{"compound": "Ac2AsSe", "space_group": "#227", "method": "DFT (r2SCAN)", "G-modulus [GPa]": 36, "elastic modulus (E) [GPa]": 92}
{"compound": "PdNi2Co3", "space_group": "#12", "method": "DFT (r2SCAN)", "G-modulus [GPa]": 91, "elastic modulus (E) [GPa]": 240}